According to TM, a scandium substitutional on strontium (Sc<sub>Sr</sub>) in tetragonal SrCuO<sub>2</sub> (1 out of 8) (remark: doubtful: it includes the strain energy of another functional's geometry) has a substitution energy E<sub>sub</sub> of -1.54 eV.
According to SevenNet-l3i5 (machine-learned potential), Mg substituting for Mn in MnCo2Sn (Fm-3m) (1 in 8) has a substitution energy E<sub>sub</sub> of 0.36 eV.
At the r2SCAN+rVV10 level, a lead substitutional on sodium (Pb<sub>Na</sub>) (site 1 of 2) in weberite Na<sub>2</sub>NiGaF<sub>7</sub> (1 out of 8) (remark: not the ground state; doubtful: it includes the strain energy of another functional's geometry) shows a substitution energy E<sub>sub</sub> of 4.17 eV.
At the hybrid DFT (HSE06) level, an indium substitutional on gallium (In<sub>Ga</sub>) (next to 4 Sb) in Ga<sub>4</sub>Al<sub>2</sub>AsSb<sub>5</sub> (P1) (1 out of 12) (remark: doubtful: it includes the strain energy of another functional's geometry) shows a substitution energy E<sub>sub</sub> of 0.19 eV.
According to DFT (PBEsol), a hafnium substitutional on calcium (Hf<sub>Ca</sub>) in CaRuZn (C2/m) (1 out of 12) has a substitution energy E<sub>sub</sub> of -0.11 eV.
According to SevenNet-0+D3(BJ) (machine-learned potential), an antimony substitutional on tin (Sb<sub>Sn</sub>) in ordered Si<sub>0.5</sub>Sn<sub>0.5</sub> (F-43m) (1 out of 16) has a substitution energy E<sub>sub</sub> of 0.20 eV.
According to DFT (PBEsol), a bismuth substitutional on tin (Bi<sub>Sn</sub>) (site 2 of 3) in Pb<sub>3</sub>Sn<sub>3</sub>SSe<sub>5</sub> (P3m1) (1 out of 12) (remark: doubtful) has a substitution energy E<sub>sub</sub> of 0.52 eV.
According to PET-OMat-S (machine-learned potential), a cadmium substitutional on zinc (Cd<sub>Zn</sub>) in Zr<sub>3</sub>IrRhAuZn<sub>3</sub> (P3) (1 out of 9) has a substitution energy E<sub>sub</sub> of 0.56 eV.
At the DFT (PBEsol) level, Ge substituting for Sb in CsKAgSb (P21/m) (1 in 8) shows a substitution energy E<sub>sub</sub> of 1.65 eV.
At the BLYP level, a magnesium substitutional on lithium (Mg<sub>Li</sub>) (site 2 of 5) in Li<sub>4</sub>TeO<sub>5</sub> (P-1) (1 out of 16) (remark: doubtful: it includes the strain energy of another functional's geometry) shows a substitution energy E<sub>sub</sub> of -0.59 eV.
According to DFT (PBEsol), an aluminum substitutional on magnesium (Al<sub>Mg</sub>) in MgLaNO (Pmc2<sub>1</sub>) (1 out of 8) has a substitution energy E<sub>sub</sub> of -0.38 eV.
According to hybrid DFT (HSE06), Sr substituting for Ba in Li2BaCaP2 (P-3m1) (1 in 4) has a substitution energy E<sub>sub</sub> of 0.00 eV.
According to r2SCAN+rVV10, a silver substitutional on iridium (Ag<sub>Ir</sub>) in IrIn<sub>6</sub> (P4/mmm) (1 out of 4) (remark: doubtful) has a substitution energy E<sub>sub</sub> of 0.77 eV.
According to DFT (r2SCAN), Cl substituting for O (next to 2 Ti) in Ba3Ti2PbO9 (P-3m1) (1 in 18) (remark: doubtful: it includes the strain energy of another functional's geometry) has a substitution energy E<sub>sub</sub> of 2.45 eV.
According to DFT (PBEsol), an yttrium substitutional on strontium (Y<sub>Sr</sub>) (12-fold site) in Sr<sub>3</sub>Zn<sub>2</sub>Sn<sub>2</sub> (C2/m) (1 out of 15) has a substitution energy E<sub>sub</sub> of 0.10 eV.
According to DFT (r2SCAN), Ni substituting for Al (site 2 of 7) in Hf5Al11 (P4mm) (1 in 22) has a substitution energy E<sub>sub</sub> of -0.10 eV.
At the DFT (PBEsol) level, Be substituting for Sn in RuSn2 (I4/mcm) (1 in 16) shows a substitution energy E<sub>sub</sub> of 1.45 eV.
At the PET-OMat-S (machine-learned potential) level, a hafnium substitutional on zirconium (Hf<sub>Zr</sub>) in Mg<sub>2</sub>ScZrAu<sub>2</sub>Ag<sub>2</sub> (P-4m2) (1 out of 4) shows a substitution energy E<sub>sub</sub> of 0.19 eV.
At the GAM level, an osmium substitutional on ruthenium (Os<sub>Ru</sub>) in SrRu<sub>2</sub>O<sub>6</sub> (P-31m) (1 out of 6) (remark: doubtful: it includes the strain energy of another functional's geometry) shows a substitution energy E<sub>sub</sub> of -0.41 eV.
At the DFT (PBEsol) level, a fluorine substitutional on oxygen (F<sub>O</sub>) in Zr<sub>5</sub>Pb<sub>3</sub>O (P6<sub>3</sub>/mcm) (1 out of 4) shows a substitution energy E<sub>sub</sub> of 1.38 eV.
At the DFT (r2SCAN) level, a sulfur substitutional on selenium (S<sub>Se</sub>) in Cd<sub>3</sub>Se<sub>2</sub>Te (Imm2) (1 out of 10) shows a substitution energy E<sub>sub</sub> of -0.06 eV.
At the SevenNet-l3i5 (machine-learned potential) level, a silicon substitutional on oxygen (Si<sub>O</sub>) (4-fold site) in PbO<sub>2</sub> (Pnma) (1 out of 16) shows a substitution energy E<sub>sub</sub> of -4.74 eV.
According to PET-OMat-S+D3(BJ) (machine-learned potential), Zn substituting for Ga (site 1 of 3) in InGa3S4 (R3m) (1 in 12) has a substitution energy E<sub>sub</sub> of 0.63 eV.
At the vdW-DF-cx level, an iron substitutional on iridium (Fe<sub>Ir</sub>) in L12 TaIr<sub>3</sub> (1 out of 24) (remark: doubtful: it includes the strain energy of another functional's geometry) shows a substitution energy E<sub>sub</sub> of 0.87 eV.
According to hybrid DFT (HSE06), a cadmium substitutional on zinc (Cd<sub>Zn</sub>) in Zr<sub>4</sub>ZnInC<sub>2</sub> (P-6m2) (1 out of 4) has a substitution energy E<sub>sub</sub> of -0.12 eV.
According to rVV10, a tantalum substitutional on molybdenum (Ta<sub>Mo</sub>) in Nb<sub>2</sub>Mo<sub>2</sub>O<sub>11</sub> (R-3m) (1 out of 4) has a substitution energy E<sub>sub</sub> of -0.05 eV.
According to PET-OMat-S (machine-learned potential), a bismuth substitutional on tin (Bi<sub>Sn</sub>) in a sheet of ordered Sn<sub>0.5</sub>Ge<sub>0.5</sub>Se<sub>2</sub> (1 out of 4) has a substitution energy E<sub>sub</sub> of 0.71 eV.
At the PET-MAD-S 1.6 (machine-learned potential) level, a zinc substitutional on silver (Zn<sub>Ag</sub>) in Pt<sub>3</sub>Ag (I4/mmm) (1 out of 8) shows a substitution energy E<sub>sub</sub> of -1.39 eV.
At the r2SCAN+D3(BJ) level, a cadmium substitutional on bismuth (Cd<sub>Bi</sub>) (site 4 of 4) in ordered Bi<sub>2</sub>S<sub>0.5</sub>Te<sub>2.5</sub> (P1) (1 out of 12) shows a substitution energy E<sub>sub</sub> of 0.35 eV.
At the DFT (r2SCAN) level, Ge substituting for Sb in LaSn2Sb (P4/mmm) (1 in 8) shows a substitution energy E<sub>sub</sub> of 0.52 eV.
At the DFT (PBEsol) level, a lead substitutional on aluminum (Pb<sub>Al</sub>) (next to 3 Ag, 6 Al and 3 Cu) in Ag<sub>2</sub>CuAl<sub>4</sub> (R3m) (1 out of 16) shows a substitution energy E<sub>sub</sub> of 1.21 eV.
According to DFT (r2SCAN), an aluminum substitutional on tin (Al<sub>Sn</sub>) (site 2 of 2) in ordered Hg<sub>0.5</sub>Zn<sub>0.5</sub>SnSb<sub>2</sub> (I-4) (1 out of 8) has a substitution energy E<sub>sub</sub> of -0.22 eV.